Calculated properties

| Crystal | Symmetry | Case | Method | Remark | Result |
|---|---|---|---|---|---|
| α-quartz SiO2 | - | Hf_Si-Va_Si associate | HSE06 | Hf_Si–v_Si can rearrange into a lower defect | net spin moment (charge 0) 0 μB |
| Ba2IrPtZn6 | #225 | (110)-oriented surface, half a layer of Zn termination above Ba2IrPtZn2 | r2SCAN | - | tensile surface stress averaged over directions 0.4 N/m |